{"compound": "TiGeO4", "space_group": "Pmc21, No. 26", "method": "PBEsol", "remark": "without LO-TO splitting", "highest Γ-point phonon frequency [cm^-1]": 903}